First-principles data

At the PBEsol, quasi-harmonic to first order level, AuPdTi₆ (Pm3̄, no. 200) shows a mean linear thermal expansion at 300 K by PBEsol of 9.4 10⁻⁶/K, a mean linear thermal expansion from 300 to 1000 K by PBEsol of 10.1 10⁻⁶/K, a mean Grüneisen parameter at 300 K by PBEsol of 1.66 and a thermal pressure coefficient at 300 K by PBEsol of 4.19 MPa/K.